Computed values

According to r2SCAN on HSE06 geometries, a titanium–silicon defect pair (Ti_Ga–Si_Ga) in β-Ga2O3 (charge +1, spin 1/2, on the Ga site with 4 O at a mean 1.84 Å and the Ga site with 6 O at a mean 2.00 Å, about Cs symmetry, nucleus: Ga with 4 O at 1.82 to 1.86 Å, 3.3 Å from the atom with the most spin, mean of 2 alike) has a quadrupole coupling eQVzz/h of ⁶⁹Ga of 13.4 MHz and a net spin on the atom (in its Voronoi cell) of 0.003 electrons. According to r2SCAN on HSE06 geometries, an oxygen–iron defect pair (O_N–Fe_Ga) in GaN (charge +1, spin 5/2, about Cs symmetry, nucleus: Ga with 4 N at 1.94 to 1.96 Å, 3.17 Å from the atom with the most spin, mean of 2 alike) has a quadrupole coupling eQVzz/h of ⁶⁹Ga of 6.03 MHz and a net spin on the atom (in its Voronoi cell) of 0.010 electrons.